monoclinic HfO2, Ca–F complex (Ca_Hf–F_O), ground-state structure at each charge state q / r²SCAN (remark: not checked against measurements) / lowest principal elastic dipole moment at charge -1 and E_F = E_v (positive sign: defect expands the lattice) 6.8 eV / middle eigenvalue of the elastic dipole tensor, charge state -1, E_F at the valence band maximum (positive for lattice expansion) 8.3 eV / P_1 in the -1 charge state for E_F = E_v (elastic dipole principal values ordered P_1 ≥ P_2 ≥ P_3, positive for dilatation of the crystal) 14.7 eV
3C-SiC, Se–vacancy complex (Se_Si–V_Si), at the energy minimum of the migration path / r²SCAN (remark: not checked against measurements) / lowest principal elastic dipole moment at charge +1 and E_F = E_v (positive sign: defect expands the lattice) -26.0 eV / middle eigenvalue of the elastic dipole tensor, charge state +1, E_F at the valence band maximum (positive for lattice expansion) -1.2 eV / P_1 in the +1 charge state for E_F = E_v (elastic dipole principal values ordered P_1 ≥ P_2 ≥ P_3, positive for dilatation of the crystal) 5.7 eV
cubic Sc2O3 (Ia-3), Al on Sc's site next to a vacancy of Sc, in its lowest form at each charge / DD-r2SCAN (remark: the pair may not be bound; not checked against measurements) / lowest principal elastic dipole moment at charge -3 and E_F = E_v (positive sign: defect expands the lattice) -1.6 eV / middle eigenvalue of the elastic dipole tensor, charge state -3, E_F at the valence band maximum (positive for lattice expansion) 0.5 eV / P_1 in the -3 charge state for E_F = E_v (elastic dipole principal values ordered P_1 ≥ P_2 ≥ P_3, positive for dilatation of the crystal) 8.2 eV
alpha-Al2O3 (R-3c), Cl on O's site next to Y on Al's site, in its lowest form at each charge / r²SCAN (remark: not checked against measurements) / lowest principal elastic dipole moment at charge +1 and E_F = E_v (positive sign: defect expands the lattice) 27.4 eV / middle eigenvalue of the elastic dipole tensor, charge state +1, E_F at the valence band maximum (positive for lattice expansion) 39.7 eV / P_1 in the +1 charge state for E_F = E_v (elastic dipole principal values ordered P_1 ≥ P_2 ≥ P_3, positive for dilatation of the crystal) 44.7 eV
zinc-blende GaAs (F-43m), Se–vacancy complex (Se_As–V_As), at the energy minimum of the migration path / GGA-PBEsol (remark: a rival form or path lies close; the same calculation in r2SCAN missed its lab check) / lowest principal elastic dipole moment at charge -2 and E_F = E_v (positive sign: defect expands the lattice) -13.3 eV / middle eigenvalue of the elastic dipole tensor, charge state -2, E_F at the valence band maximum (positive for lattice expansion) -1.8 eV / P_1 in the -2 charge state for E_F = E_v (elastic dipole principal values ordered P_1 ≥ P_2 ≥ P_3, positive for dilatation of the crystal) -0.2 eV
low quartz (SiO2), C–Mg complex (C_O–Mg_Si), ground-state structure at each charge state q / HSE (remark: the supercell may bias an open shell's anisotropy; depends on the cell's size; not checked against measurements) / lowest principal elastic dipole moment at charge -1 and E_F = E_v (positive sign: defect expands the lattice) -17.0 eV / middle eigenvalue of the elastic dipole tensor, charge state -1, E_F at the valence band maximum (positive for lattice expansion) 2.2 eV / P_1 in the -1 charge state for E_F = E_v (elastic dipole principal values ordered P_1 ≥ P_2 ≥ P_3, positive for dilatation of the crystal) 15.4 eV
HfZrO4 (Pc), La on Zr's site next to W on Hf's site, an ordered alloy, in its lowest form at each charge / HSE (remark: the supercell may bias an open shell's anisotropy; not checked against measurements) / lowest principal elastic dipole moment at charge -1 and E_F = E_v (positive sign: defect expands the lattice) 9.9 eV / middle eigenvalue of the elastic dipole tensor, charge state -1, E_F at the valence band maximum (positive for lattice expansion) 14.7 eV / P_1 in the -1 charge state for E_F = E_v (elastic dipole principal values ordered P_1 ≥ P_2 ≥ P_3, positive for dilatation of the crystal) 21.7 eV
wurtzite GaN, Ca–Zn complex (Ca_Ga–Zn_Ga), ground-state structure at each charge state q / HSE (remark: not checked against measurements) / lowest principal elastic dipole moment at charge -1 and E_F = E_v (positive sign: defect expands the lattice) 13.3 eV / middle eigenvalue of the elastic dipole tensor, charge state -1, E_F at the valence band maximum (positive for lattice expansion) 16.6 eV / P_1 in the -1 charge state for E_F = E_v (elastic dipole principal values ordered P_1 ≥ P_2 ≥ P_3, positive for dilatation of the crystal) 17.0 eV
wurtzite AlN, Be–vacancy complex (Be_Al–V_N), ground-state structure at each charge state q / r²SCAN (remark: not checked against measurements) / lowest principal elastic dipole moment at charge +2 and E_F = E_v (positive sign: defect expands the lattice) -1.9 eV / middle eigenvalue of the elastic dipole tensor, charge state +2, E_F at the valence band maximum (positive for lattice expansion) 1.4 eV / P_1 in the +2 charge state for E_F = E_v (elastic dipole principal values ordered P_1 ≥ P_2 ≥ P_3, positive for dilatation of the crystal) 12.4 eV
bixbyite In2O3, Zn–vacancy complex (Zn_In–V_In), ground-state structure at each charge state q / DD-r2SCAN (remark: the supercell may bias an open shell's anisotropy; not checked against measurements) / lowest principal elastic dipole moment at charge -1 and E_F = E_v (positive sign: defect expands the lattice) -8.0 eV / middle eigenvalue of the elastic dipole tensor, charge state -1, E_F at the valence band maximum (positive for lattice expansion) 0.2 eV / P_1 in the -1 charge state for E_F = E_v (elastic dipole principal values ordered P_1 ≥ P_2 ≥ P_3, positive for dilatation of the crystal) 2.4 eV
monoclinic ZrO2 (P21/c), Al–Cl complex (Al_Zr–Cl_O), ground-state structure at each charge state q / HSEsol (remark: not checked against measurements) / lowest principal value of the force dipole tensor at defect charge q = 0 (positive when it dilates the crystal) -5.9 eV / second-largest principal component of the elastic dipole tensor for charge state 0 (positive if the defect expands the lattice) 6.2 eV / largest eigenvalue of the defect force-dipole tensor at charge 0 (positive when the defect expands the lattice) 13.7 eV
wurtzite ZnO, Cu–Si complex (Cu_Zn–Si_Zn), ground-state structure at each charge state q / HSEsol (remark: not checked against measurements) / lowest principal elastic dipole moment at charge +1 and E_F = E_v (positive sign: defect expands the lattice) -1.4 eV / middle eigenvalue of the elastic dipole tensor, charge state +1, E_F at the valence band maximum (positive for lattice expansion) 0.1 eV / P_1 in the +1 charge state for E_F = E_v (elastic dipole principal values ordered P_1 ≥ P_2 ≥ P_3, positive for dilatation of the crystal) 2.1 eV
rutile SnO2, Cr on the Sn site (Cr_Sn), ground-state structure at each charge state q / r²SCAN (remark: the supercell may bias an open shell's anisotropy; not checked against measurements) / lowest principal value of the force dipole tensor at defect charge q = 0 (positive when it dilates the crystal) -11.9 eV / second-largest principal component of the elastic dipole tensor for charge state 0 (positive if the defect expands the lattice) -10.7 eV / largest eigenvalue of the defect force-dipole tensor at charge 0 (positive when the defect expands the lattice) -8.9 eV
rhombohedral LaAlO3 (R-3c), interstitial Ru, in the lowest form on its migration path / HSE (remark: rough, as the host's stress is far from linear; a rival form or path lies close; the supercell may bias an open shell's anisotropy; depends on the cell's size; not checked against measurements) / lowest principal elastic dipole moment at charge +1 and E_F = E_v (positive sign: defect expands the lattice) 19.1 eV / middle eigenvalue of the elastic dipole tensor, charge state +1, E_F at the valence band maximum (positive for lattice expansion) 23.5 eV / P_1 in the +1 charge state for E_F = E_v (elastic dipole principal values ordered P_1 ≥ P_2 ≥ P_3, positive for dilatation of the crystal) 34.7 eV
Si2N2O (Cmc21), Al on Si's site next to F on O's site, in its lowest form at each charge / r²SCAN (remark: the pair may not be bound; not checked against measurements) / lowest principal elastic dipole moment at charge -2 and E_F = E_v (positive sign: defect expands the lattice) 1.5 eV / middle eigenvalue of the elastic dipole tensor, charge state -2, E_F at the valence band maximum (positive for lattice expansion) 10.3 eV / P_1 in the -2 charge state for E_F = E_v (elastic dipole principal values ordered P_1 ≥ P_2 ≥ P_3, positive for dilatation of the crystal) 11.4 eV
beta-Ga2O3 (C2/m), Zn–Li complex (Zn_Ga–Li_i), ground-state structure at each charge state q / r²SCAN (remark: not checked against measurements) / lowest principal value of the force dipole tensor at defect charge q = 0 (positive when it dilates the crystal) 4.0 eV / second-largest principal component of the elastic dipole tensor for charge state 0 (positive if the defect expands the lattice) 8.0 eV / largest eigenvalue of the defect force-dipole tensor at charge 0 (positive when the defect expands the lattice) 15.1 eV